According to DFT (r2SCAN), tetragonal Hf5Mn4Zn (#123) has a states at the Fermi level of 0.86 per eV per atom.
According to r2SCAN+rVV10, rhombohedral Ti2Te3 (#148) has a states at the Fermi level of 0.49 per eV per atom.
According to DFT (r2SCAN), tetragonal Ta4Nb3Pd (#123) has a states at the Fermi level of 0.94 per eV per atom.
According to DFT (r2SCAN), orthorhombic Y2MnC2 (#62) has a states at the Fermi level of 0.25 per eV per atom.
According to DFT (r2SCAN), tetragonal ScZr4Zn5 (#123) has a states at the Fermi level of 0.53 per eV per atom.
According to DFT (r2SCAN), NiRh6Pd (C2/m) has a states at the Fermi level of 1.19 per eV per atom.
At the DFT (r2SCAN) level, cubic CaAgZnAl (#216) shows a states at the Fermi level of 0.32 per eV per atom.
According to DFT (r2SCAN), rhombohedral SrY2Pt9 (#166) has a states at the Fermi level of 0.72 per eV per atom.
According to r2SCAN+rVV10, rhombohedral CaMo6Te8 (#148) has a states at the Fermi level of 0.46 per eV per atom.
At the DFT (r2SCAN) level, tetragonal Ba2PdAg3In4 (#115) shows a states at the Fermi level of 0.57 per eV per atom.
According to DFT (r2SCAN), Fe2AlGe (Fm-3m) has a states at the Fermi level of 0.56 per eV per atom.
According to DFT (r2SCAN), rhombohedral Ca3Y (#166) has a states at the Fermi level of 1.00 per eV per atom.
At the DFT (r2SCAN) level, TiAg2 (P6/mmm) shows a states at the Fermi level of 0.76 per eV per atom.
At the DFT (r2SCAN) level, orthorhombic LaNi4Pd (#65) shows a states at the Fermi level of 0.77 per eV per atom.
At the DFT (r2SCAN) level, tetragonal ZnGa8Al2 (#123) shows a states at the Fermi level of 0.37 per eV per atom.
According to DFT (r2SCAN), tetragonal Mn2NiIr9 (#123) has a states at the Fermi level of 0.90 per eV per atom.
At the DFT (r2SCAN) level, tetragonal MgIn6Ga (#123) shows a states at the Fermi level of 0.34 per eV per atom.
At the DFT (r2SCAN) level, hexagonal Y3IrPt2Sn3 (#189) shows a states at the Fermi level of 0.39 per eV per atom.
At the DFT (r2SCAN) level, rhombohedral Cr3Co2Ga2 (#160) shows a states at the Fermi level of 0.39 per eV per atom.
At the DFT (r2SCAN) level, Nb4AuC2S (P-6m2) shows a states at the Fermi level of 0.37 per eV per atom.
At the DFT (r2SCAN) level, orthorhombic YScNi2Si4 (#38) shows a states at the Fermi level of 0.35 per eV per atom.
According to DFT (r2SCAN), Sc5Co2PdIn2 (P4/mbm) has a states at the Fermi level of 0.56 per eV per atom.
At the r2SCAN+U+rVV10 level, monoclinic Cs3Ni2Cl8 (#5) shows a states at the Fermi level of 0.36 per eV per atom.
At the r2SCAN+rVV10 level, monoclinic Y6Bi3SbSe2 (#12) shows a states at the Fermi level of 0.31 per eV per atom.
According to DFT (r2SCAN), orthorhombic FeNi3Rh (#63) has a states at the Fermi level of 0.91 per eV per atom.
At the DFT (r2SCAN) level, tetragonal SrCoN (#131) shows a states at the Fermi level of 0.057 per eV per atom.
At the DFT (r2SCAN) level, orthorhombic LaCoSb3 (#57) shows a states at the Fermi level of 0.40 per eV per atom.
According to DFT (r2SCAN), YbCd2 (P63/mmc) has a states at the Fermi level of 0.72 per eV per atom.
According to DFT (r2SCAN), tetragonal PdAu5Zn8 (#82) has a states at the Fermi level of 0.29 per eV per atom.
At the DFT (r2SCAN) level, hexagonal Sc3PtAl3Sn2 (#189) shows a states at the Fermi level of 0.53 per eV per atom.
According to DFT (r2SCAN), tetragonal Sc2CoGa8 (#123) has a states at the Fermi level of 0.32 per eV per atom.
According to r2SCAN+rVV10, monoclinic Ba3Ca2Sb4 (#12) has a states at the Fermi level of 0.061 per eV per atom.